Computed values

HSE06 run on GaBNP [Pmc21], -3.6% uniaxial strain along [100] finished: calculated smallest valence-to-conduction band gap at the same k-point = 1.349 eV
HISS run on GaLaSe2 [Pm, no. 6] finished: calculated smallest valence-to-conduction band gap at the same k-point = 1.770 eV
M05 run on Cu2TeBr6 [R-3] finished: calculated smallest valence-to-conduction band gap at the same k-point = 3.659 eV
DD-r2SCANH run on ordered BeZn1.5Cd0.5SeTe2 [C2, no. 5] finished: calculated smallest valence-to-conduction band gap at the same k-point = 2.505 eV
HSE06 run on La2NbAsO8 [I-4m2], +1% biaxial strain in the (100) plane finished: calculated smallest valence-to-conduction band gap at the same k-point = 6.010 eV
HSE06 run on Li2Nb2OSe3 [P3m1, no. 156] finished: calculated smallest valence-to-conduction band gap at the same k-point = 1.647 eV
optB88-vdW run on ordered Cd0.375Hg0.25Zn0.375S [P3m1, no. 156], -3% (0001) biaxial strain, out-of-plane dimension fixed finished: calculated smallest valence-to-conduction band gap at the same k-point = 0.577 eV
HSE03+SOC run on ordered Si0.5Ge0.5 [Imm2, no. 44] finished: calculated smallest valence-to-conduction band gap at the same k-point = 1.533 eV